Computed values

LDA on r2SCAN+rVV10 geometries predicts that a (001)-oriented SrRuO3/P4mm-BaTiO3/SrRuO3 heterostructure with RuO2-terminated electrodes under short-circuit boundary conditions (9 cation planes thick, ending in BaO, cubic perovskite SrRuO3 strained to fit the film, abrupt single-domain model, polarity named as it started) (remark: the same calculation in HSE06 missed its lab check; the film is so thin that its interfaces distort its middle; the film lost most of its polarization as it relaxed) has an electron barrier (interface that the polarization points away from) of 0.42 eV, an electron barrier (interface that the polarization points toward) of 0.36 eV, a hole barrier (interface that the polarization points away from) of 1.31 eV and a hole barrier (interface that the polarization points toward) of 1.37 eV.

r2SCAN gives the asymmetric Σ3 [1-10] tilt boundary of a (11 11 -4)/(1 1 16) bicrystal of bcc Mo (remark: this method missed its lab check) a grain boundary energy of 1.508 J/m² and an excess volume per area of 0.17 Å.